Simulation summary

PBE+U run on orthorhombic F5Ni2Rb (Imma, No. 74) finished: formation energy = -2.4 eV/atom
PBE+D3 run on tetragonal Cl4CuZn (P-4m2, No. 115), (001) in-plane biaxial strain of -1.5% finished: net magnetic moment = 0.2 μB/atom